| crystal | symmetry | case | method | result |
|---|---|---|---|---|
| TiIr5P | P4/mmm | - | TPSS | density of states within about 0.2 eV of the Fermi level 0.489 states/eV per atom |
| eta-AuSn₄ | Ccce, #68 | - | r2SCAN+D3(BJ) | density of states within about 0.2 eV of the Fermi level 0.394 states/eV per atom |
| tetragonal ordered Sr₁.₅Ca₀.₅Ga | P4/mmm, #123 | - | r2SCAN | density of states within about 0.2 eV of the Fermi level 0.687 states/eV per atom; Drude plasma energy (mean over directions) 3.711 eV; Drude plasma energy (in the basal plane) 3.958 eV; Drude plasma energy (along c) 3.159 eV; resistivity times mean free path, ρλ (mean over directions) 20.64 10⁻¹⁶ Ω m²; resistivity times mean free path, ρλ (in the basal plane) 19.66 10⁻¹⁶ Ω m² |
| cubic CrCu₄In | F4̄3m, #216 | - | LDA | density of states within about 0.2 eV of the Fermi level 0.434 states/eV per atom; spin polarisation near the Fermi level 24.07 %; largest spin moment on one atom 3.015 μB |
| tetragonal Co₄NbV₃ | I4/mmm, #139 | - | LDA | density of states within about 0.2 eV of the Fermi level 1.144 states/eV per atom |
| CsCl-type LaZn | - | - | mBEEF | density of states within about 0.2 eV of the Fermi level 1.025 states/eV per atom; mean Fermi velocity 4.005 10⁵ m/s |
| HfPd2Ag | P4/mmm | - | LDA (VWN) | density of states within about 0.2 eV of the Fermi level 0.723 states/eV per atom; mean Fermi velocity 4.042 10⁵ m/s |
| PdPtGe | P4/nmm | - | r2SCAN | density of states within about 0.2 eV of the Fermi level 0.154 states/eV per atom; Drude plasma energy (mean over directions) 3.067 eV; Drude plasma energy (in the basal plane) 3.264 eV; Drude plasma energy (along c) 2.628 eV; resistivity times mean free path, ρλ (mean over directions) 33.36 10⁻¹⁶ Ω m²; resistivity times mean free path, ρλ (in the basal plane) 27.57 10⁻¹⁶ Ω m² |
| orthorhombic TaNbCN | Pmn2₁, #31 | - | HSE06 | density of states within about 0.2 eV of the Fermi level 0.282 states/eV per atom |
| tetragonal Ti₂WRh₃ | P4/mmm, #123 | - | LDA | density of states within about 0.2 eV of the Fermi level 0.915 states/eV per atom |
| orthorhombic ordered LaGe₀.₅Si₀.₅ | Pmc2₁, #26 | - | PBEsol | density of states within about 0.2 eV of the Fermi level 0.882 states/eV per atom; shear modulus (Hill average) 41.43 GPa; Young's modulus (Hill average) 104.3 GPa; Poisson's ratio (Hill average) 0.258; longitudinal speed of sound in a polycrystal 4.528 km/s; transverse speed of sound in a polycrystal 2.584 km/s |
| orthorhombic Na₂PbSb₂ | Ibam, #72 | - | r2SCAN+SOC | density of states within about 0.2 eV of the Fermi level 0.196 states/eV per atom |
| orthorhombic TaAu | Cmme, #67 | at a pressure of 20 GPa | HSE06 | density of states within about 0.2 eV of the Fermi level 0.523 states/eV per atom; mean Fermi velocity 5.898 10⁵ m/s |
| Nb3Bi | Pm-3n | - | SCAN+rVV10 | density of states within about 0.2 eV of the Fermi level 0.354 states/eV per atom |
| orthorhombic TaGe | Pnma, #62 | - | HISS | density of states within about 0.2 eV of the Fermi level 0.497 states/eV per atom |
| Sc3S2 | R-3m | - | r2SCAN | density of states within about 0.2 eV of the Fermi level 0.854 states/eV per atom; Drude plasma energy (mean over directions) 2.305 eV; Drude plasma energy (in the basal plane) 2.151 eV; Drude plasma energy (along c) 2.586 eV; resistivity times mean free path, ρλ (mean over directions) 22.96 10⁻¹⁶ Ω m²; resistivity times mean free path, ρλ (in the basal plane) 24.41 10⁻¹⁶ Ω m² |
| orthorhombic Al₃Ni₂ | Immm, #71 | - | r2SCAN | density of states within about 0.2 eV of the Fermi level 0.416 states/eV per atom |
| tetragonal BSi₂Sb | I4̄2d, #122 | - | r2SCAN | density of states within about 0.2 eV of the Fermi level 0.041 states/eV per atom; shear modulus (Hill average) 76.09 GPa; Young's modulus (Hill average) 181.2 GPa; elastic constant C11 181.0 GPa; elastic constant C12 54.41 GPa; elastic constant C13 60.46 GPa |
| YIr | P63/mmc | - | LDA | density of states within about 0.2 eV of the Fermi level 1.006 states/eV per atom; mean Fermi velocity 3.532 10⁵ m/s |
| HfSeTe | P3m1 | at 1.5 GPa | sX-LDA | density of states within about 0.2 eV of the Fermi level 0.208 states/eV per atom |
| Ba2MgIn3 | Cm | +1.5% biaxial strain in the (001) plane, other dimensions held | HISS | density of states within about 0.2 eV of the Fermi level 0.411 states/eV per atom; energy relative to the unstrained cell 3.752 meV/atom; mean in-plane stress, positive in tension 1.153 GPa |
| tetragonal Ba₂AgAu₄As₃ | P4̄m2, #115 | cell parameters taken from Ba₂AgAu₄Sb₃ | PBEsol+D3(BJ) | density of states within about 0.2 eV of the Fermi level 0.320 states/eV per atom |
| L12 TiRh₃ | - | uniaxial ε_[111] = +3%, ε⊥ = 0 | HSE03 | density of states within about 0.2 eV of the Fermi level 0.678 states/eV per atom; mean Fermi velocity 5.089 10⁵ m/s; energy relative to the unstrained cell 18.11 meV/atom; uniaxial stress, positive in tension 13.45 GPa |
| tetragonal CaAuSi₃ | I4mm, #107 | cell parameters taken from CaCuSi₃ | PBEsol | density of states within about 0.2 eV of the Fermi level 0.239 states/eV per atom; Drude plasma energy (mean over directions) 5.591 eV; Drude plasma energy (in the basal plane) 6.459 eV; resistivity times mean free path, ρλ (mean over directions) 15.37 10⁻¹⁶ Ω m²; resistivity times mean free path, ρλ (in the basal plane) 11.90 10⁻¹⁶ Ω m² |
| monoclinic BaPd₂Sn₂ | C2/m, #12 | +2.4% strain applied along the [100] axis | MVS | density of states within about 0.2 eV of the Fermi level 0.526 states/eV per atom |
| monoclinic Ir₂Cu₅ | C2/m, #12 | - | PBEsol | density of states within about 0.2 eV of the Fermi level 0.898 states/eV per atom; shear modulus (Hill average) 66.00 GPa; Young's modulus (Hill average) 179.6 GPa; Poisson's ratio (Hill average) 0.360; longitudinal speed of sound in a polycrystal 4.720 km/s; transverse speed of sound in a polycrystal 2.205 km/s |
| Mn4Pd4Ge | I4/mmm | on the lattice of Ag4Pd4Ge | PBEsol | density of states within about 0.2 eV of the Fermi level 0.688 states/eV per atom; spin polarisation near the Fermi level -40.55 %; largest spin moment on one atom 3.861 μB |
| rhombohedral CoPtSi₄ | R3̄m, #166 | - | r2SCAN | density of states within about 0.2 eV of the Fermi level 0.178 states/eV per atom; Drude plasma energy (mean over directions) 5.003 eV; Drude plasma energy (in the basal plane) 5.280 eV; Drude plasma energy (along c) 4.394 eV; resistivity times mean free path, ρλ (mean over directions) 17.99 10⁻¹⁶ Ω m²; resistivity times mean free path, ρλ (in the basal plane) 16.11 10⁻¹⁶ Ω m² |
| tetragonal CoNiZn₂ | P4/mmm, #123 | - | OFR2 | density of states within about 0.2 eV of the Fermi level 0.590 states/eV per atom; mean Fermi velocity 3.162 10⁵ m/s |
| tetragonal Sc₃Zn₂Cd | P4/mmm, #123 | - | PBEsol | density of states within about 0.2 eV of the Fermi level 0.977 states/eV per atom; shear modulus (Hill average) 44.69 GPa; Young's modulus (Hill average) 113.1 GPa; elastic constant C11 115.8 GPa; elastic constant C12 58.09 GPa; elastic constant C13 67.63 GPa |
| hexagonal NaPt₃B | P6/mmm, #191 | - | r2SCAN | density of states within about 0.2 eV of the Fermi level 0.281 states/eV per atom |
| orthorhombic NbPt₂ | Immm, #71 | - | BEEF-vdW | density of states within about 0.2 eV of the Fermi level 0.597 states/eV per atom; mean Fermi velocity 5.801 10⁵ m/s |